Computed values

| Compound | Case | Method | Remark | d(C–O) [Å] | d(C–Co) [Å] | d(C–Ti_surf) [Å] | Δz above the uppermost heavy atom of the adsorbate-free surface [Å] |
|---|---|---|---|---|---|---|---|
| pristine (001) facet of C54-type TiSi2 | C atom (in C3CoO3; bonded to O and Co, and to Ti of the surface; one of 2 alike) of reacted Co(CO)3(NO) (split into C3CoO3 (on Si and Ti), N (on Si and Ti) and O (on Si and Ti)), 0.64 nm⁻² coverage | r²SCAN+rVV10 | the thin slab distorts; the surface is metastable, as it has a lower form; other products may be lower | 1.15 | 1.75 | 2.74 | 2.6 |